Q: What does r2SCAN+rVV10 give for the ligand transfer F* + B(NMe2)3 → NMe2* + BF(NMe2)2, which hands NMe2 to a top Ga atom (originally bonded to 3 F and 2 O) on fluorinated β-Ga2O3(010), with 11.6 F per nm² (1.37 nm² cell) (remark: the surface is metastable, as it has a lower form)?
A: The N-Ga separation at the saddle point (bond formed in the reaction) is 1.90 Å, the B-F separation at the saddle point (bond formed in the reaction) is 1.50 Å, the B-N separation at the saddle point (bond broken in the reaction) is 2.45 Å, the F-Ga interatomic distance at the saddle point, shorter of two bonds the reaction breaks is 1.89 Å, the F-Ga distance at the transition state, a bond that the reaction breaks, longer of two is 2.99 Å and the ν_imag of the transition state (lower bound) is 92 cm⁻¹.